Crystal, Space group, Theory, Bulk modulus [GPa]
Sc3BiS6, P21/m, PET-MAD-S 1.6 (machine-learned potential), 69
In2AlGaSSe3, Pm, rev-vdW-DF2, 27